First-principles data

When the (01-18) surface plane of Ti4C3N [R-3m] is calculated with r2SCAN, the E_vac − E_F is 3.9 eV.
When Fe5Na4O10 [P-1] is calculated with r²SCAN+U+rVV10, the elastic shear modulus is 62 GPa and the Young's modulus is 158 GPa.
When the (101) surface plane of calcium hafnate (CaHfO3) [P42mc] is calculated with r2SCAN, the surface energy is 1.4 J/m².
We ran r2SCAN on the (201) surface plane of MnMo2Si2 [P4/mbm] and found that its surface energy is 2.0 J/m².
When the (331) surface plane of BePt2Li [Fm-3m] is calculated with PBEsol, the E_vac − E_F is 4.1 eV.
We ran r2SCAN on FeCo3Ge4 [R3] and found that its highest magnetic moment on any atom is 1.36 Bohr magnetons, its saturation magnetization is 0.35 T, its abs(P(E_F)) is 100 % and its E(lowest non-FM order) − E(FM) is 11 meV per magnetic atom.
When La3Ge5 [R32] is calculated with r2SCAN, the E_f is -0.9 eV per atom.
When YLiTe2 [R-3m] is calculated with r2SCAN, the bulk modulus is 34 GPa.
When AlZn2Pt6Si8 [P-6m2] is calculated with a learned potential, on a structure that the potential relaxed and DFT didn't, the volume of the MLFF-optimized structure without DFT optimization is 16.32 Å3/atom, the MLFF formation energy E_form of the MLFF-optimised structure without DFT re-optimisation is -0.442 eV per atom and the energy relative to competing phases from a machine-learning potential, on a geometry optimized with the potential but not with DFT is 97 meV/atom.
We ran the study of adsorption in HSE06+D4 (starting from r²SCAN's structures) on the (210) surface of ZrPdHg [Pnma] and found that its ΔE_ads of H (HSE06-D4) is -0.70 eV, its adsorption energy E_ads of OH calculated using HSE06 with the D4 dispersion correction is -1.63 eV and its hydrogen adsorption energy minus OH adsorption energy from HSE06 with the D4 dispersion correction is 0.93 eV.
We ran r2SCAN on Pt4YK [R-3m] and found that its total magnetic moment per atom is 0.0 Bohr magnetons per atom.
When BeZnSi2N4 [I-4] is calculated with r2SCAN, the E_f is -1.1 eV per atom.
When Al2Zn2S5 [P21] is calculated with HSE06, the calculated minimum vertical gap between the valence and conduction bands is 4.27 eV.
When HgCdAs4O12 [C2/m] is calculated with r²SCAN+rVV10, the volume per atom is 11 Å3/atom.
When tetragonal lithium manganese(III) oxide [I41/amd] is calculated with HSE06, the total magnetic moment per atom is 0.0 Bohr magnetons per atom.
When Bi4Sb3Br21 [R3] is calculated with r²SCAN+rVV10, the volume per atom is 34 Å3/atom.